Mo(110) surface, no adsorbates or surface termination groups, reaction F* + BF2* → BF3 (ligand's removal by a reducing agent's fragment; following BF3 → BF2* + F*; the grafted B is bonded to two Mo of the surface), 1.12 nm² cell / r²SCAN+rVV10 / Bader charge of the reacting B atom at the transition state 1.42 e
β-Si3N4(0001) bearing 6.0 NH2 groups and 6.0 NH groups per nm², reaction N-BCl2* + NH3 + NH3 → N-BCl(NH2)* + NH3·HCl (co-reactant's ligand exchange; following N-H* + BCl3 → N-BCl2* + HCl; the grafted B is bonded to one NH of the surface), 1.50 nm² cell / r²SCAN+rVV10 / Bader charge of the reacting B atom at the transition state 2.25 e / Bader charge of the reacting Cl atom at the transition state -0.81 e / Bader charge of the reacting H atom at the transition state 0.53 e
amorphous SiO2 with 4.1×10¹⁴ OH/cm², reaction O-H* + BCl3 → O-BCl2* + HCl, 1.45 nm² cell / r²SCAN+rVV10 (remark: one patch of a glass that a learned potential made; the slab has a lower form) / Bader charge of the reacting B atom at the transition state 2.17 e / Bader charge of the reacting Cl atom at the transition state -0.64 e
clean (100) surface of TiN, reaction BH3 → BH2* + H* (dissociative adsorption), 1.16 nm² cell / r²SCAN+rVV10 / Bader charge of the reacting B atom at the transition state 1.65 e / Bader charge of the reacting H atom at the transition state -0.51 e